{"compound": "TiTe5", "space_group": "Cmcm", "system": "scheme: MBD-FI, parts: layers", "method": "HSE06+MBD-FI (on r2SCAN+rVV10's structures)", "exfoliation energy E_exf from HSE06 with the MBD-FI dispersion correction [meV/Å²]": 16.1}